| Formula | Space group | Method | Bulk modulus B0 [GPa] |
|---|---|---|---|
| Ti6AlP2 | P-62m | r2SCAN | 144 |
| NbPt6Ga | P4/mmm | r2SCAN | 249 |
| C14H16N2O6Zn | P-1 | r2SCAN+rVV10 | 15 |
| HfTi3P2 | I4mm | r2SCAN | 162 |
| ZnInGa5 | P4/mmm | r2SCAN | 53 |
| Hf3B4 | Immm | r2SCAN | 223 |
| Ca2TaVO6 | P-1 | r2SCAN+U | 179 |
| CuPt-ordered In0.5Ga0.5Sb | - | r2SCAN+rVV10 | 50 |
| ScNbCu | P4/nmm | r2SCAN | 103 |
| Ba2PtH6 | Cmce | r2SCAN | 39 |
| U2RuGa8 | P4/mmm | r2SCAN | 101 |
| ordered Zr1.5Ti0.5In | Cmmm | r2SCAN | 99 |